With GGA-PBEsol, we obtain for ZrGe2Si3O12 [P1] (remark: doubtful: the cell and its end members may not have kept one structure) an energy of mixing from GeSiO4 and ZrSiO4 in the P2 structure of 2.949 meV/atom.